Formula, System, Theory, Remark, Result
sulfur diffusion along the (001) Σ5 twist boundary in fcc Cu, -, GGA-PBEsol, the same calculation in r2SCAN missed its lab check, migration energy of the substitutional sulfur–copper vacancy complex along [-130] 0.48 eV
S diffusion along the coincidence interface of Cu(111) with two sheets of graphene, "matched at 12:13 surface cells, rotated by 16.1°, graphene strained by -1.5% and -1.5%", r2SCAN+rVV10, the same calculation in r2SCAN missed its lab check; an idealized interface, migration energy of the substitutional sulfur–copper vacancy complex along [-101] 0.51 eV; migration energy of the substitutional sulfur–copper vacancy complex along [1-21] 0.51 eV; Em^[-101] (S interstitial/interstitialcy) 0.16 eV; Em^[1-21] (S interstitial/interstitialcy) 0.16 eV